First-principles data

ScCu2Au2Sn [Imm2] was studied in r2SCAN meta-GGA, where its mean distance from Au to its 6 nearest neighbours equals 2.684 Å.